Computed values

## C6H10O3 (C2/c)
r2SCAN+rVV10 results
avg. Bader charge (C): 0.37 e
avg. Bader charge (H): 0.15 e
avg. Bader charge (O): -1.24 e

## C$_5$H$_4$CdN$_2$O$_5$ (P2$_1$/c, No. 14)
r2SCAN+rVV10 results
avg. Bader charge (Cd): 1.42 e
avg. Bader charge (C): 1.10 e
avg. Bader charge (O): -1.26 e
avg. Bader charge (N): -1.33 e
avg. Bader charge (H): 0.51 e

## Pt (R-3m, No. 166)
r²SCAN results
avg. Bader charge (Pt): 0.00 e

## Cu1 N1 Ti2 V1 (P4/mmm, No. 123)
r²SCAN results
avg. Bader charge (Ti): 1.36 e
avg. Bader charge (V): 0.85 e
avg. Bader charge (Cu): -1.53 e
avg. Bader charge (N): -2.03 e

## RbAgPb2Br6 (R3)
r2SCAN+rVV10 results
avg. Bader charge (Rb): 0.85 e
avg. Bader charge (Ag): 0.55 e
avg. Bader charge (Pb): 1.20 e
avg. Bader charge (Br): -0.63 e

## Ag3 Ge3 P6 Sn2 (I-43m, No. 217)
r²SCAN results
avg. Bader charge (Ag): 0.10 e
avg. Bader charge (Sn): 0.70 e
avg. Bader charge (Ge): 0.72 e
avg. Bader charge (P): -0.64 e

## Ag8 Au1 F6 (P-3, No. 147)
r²SCAN results
avg. Bader charge (Ag): 0.56 e
avg. Bader charge (Au): -0.14 e
avg. Bader charge (F): -0.73 e

## Fe2 V3 W1 (Cmmm, No. 65)
r²SCAN results
avg. Bader charge (V): 0.78 e
avg. Bader charge (W): -0.94 e
avg. Bader charge (Fe): -0.69 e

## TlFeIrO6 (P312)
r2SCAN+U results
avg. Bader charge (Tl): 1.71 e
avg. Bader charge (Fe): 1.95 e
avg. Bader charge (Ir): 2.27 e
avg. Bader charge (O): -0.99 e

## S6 Ta2 W1 (C2/m, No. 12)
r2SCAN+rVV10 results
avg. Bader charge (Ta): 2.02 e
avg. Bader charge (W): 1.30 e
avg. Bader charge (S): -0.89 e

## Br6 In2 Th1 (C2/c, No. 15)
r2SCAN+rVV10 results
avg. Bader charge (In): 0.77 e
avg. Bader charge (Th): 2.45 e
avg. Bader charge (Br): -0.67 e

## Pd1 Sn1 Y1 (P-62m, No. 189)
r²SCAN results
avg. Bader charge (Y): 1.65 e
avg. Bader charge (Pd): -0.90 e
avg. Bader charge (Sn): -0.75 e

## Fe1 Ga1 Pt6 (P4/mmm, No. 123)
r²SCAN results
avg. Bader charge (Fe): 1.07 e
avg. Bader charge (Pt): -0.34 e
avg. Bader charge (Ga): 0.98 e

## BaRhSi3 (I4mm)
r²SCAN results
avg. Bader charge (Ba): 1.19 e
avg. Bader charge (Rh): -1.12 e
avg. Bader charge (Si): -0.02 e

## K4 Pu3 Se8 Tl1 (R-3m, No. 166)
r2SCAN+rVV10 results
avg. Bader charge (K): 0.80 e
avg. Bader charge (Tl): 0.66 e
avg. Bader charge (Pu): 1.79 e
avg. Bader charge (Se): -1.15 e

## Ac1 Cs1 Mn1 Te3 (P2$_1$/m, No. 11)
r2SCAN+rVV10 results
avg. Bader charge (Cs): 0.79 e
avg. Bader charge (Mn): 0.90 e
avg. Bader charge (Ac): 1.91 e
avg. Bader charge (Te): -1.20 e

## Ac2 F1 N1 O1 (P3m1, No. 156)
r²SCAN results
avg. Bader charge (Ac): 2.11 e
avg. Bader charge (O): -1.46 e
avg. Bader charge (N): -1.88 e
avg. Bader charge (F): -0.89 e

## As1 H2 Li1 O4 (Pna2$_1$, No. 33)
r²SCAN results
avg. Bader charge (Li): 0.91 e
avg. Bader charge (H): 0.67 e
avg. Bader charge (As): 2.84 e
avg. Bader charge (O): -1.27 e

## Al1 Au1 Ta1 (P4/nmm, No. 129)
r²SCAN results
avg. Bader charge (Ta): 0.07 e
avg. Bader charge (Au): -1.37 e
avg. Bader charge (Al): 1.30 e

## As2 Ca1 K2 O7 (P2$_1$/c, No. 14)
r²SCAN results
avg. Bader charge (K): 0.87 e
avg. Bader charge (Ca): 1.66 e
avg. Bader charge (As): 2.78 e
avg. Bader charge (O): -1.28 e

## C$_{28}$H$_{26}$N$_4$O$_{10}$S$_2$ (P-1, No. 2)
r2SCAN+rVV10 results
avg. Bader charge (C): 0.40 e
avg. Bader charge (H): 0.23 e
avg. Bader charge (O): -1.27 e
avg. Bader charge (N): -1.28 e
avg. Bader charge (S): 0.33 e

## ordered K$_2$MgSn$_{0.5}$Ge$_{0.5}$ (Amm2, No. 38)
r²SCAN results
avg. Bader charge (K): 0.72 e
avg. Bader charge (Mg): 1.08 e
avg. Bader charge (Sn): -2.51 e
avg. Bader charge (Ge): -2.55 e

## In2 Ir5 Sn5 (I4mm, No. 107)
r²SCAN results
avg. Bader charge (Ir): -1.04 e
avg. Bader charge (In): 0.74 e
avg. Bader charge (Sn): 0.74 e

## Co7 Mn2 Y3 (R-3m, No. 166)
r²SCAN results
avg. Bader charge (Y): 1.53 e
avg. Bader charge (Mn): 0.10 e
avg. Bader charge (Co): -0.68 e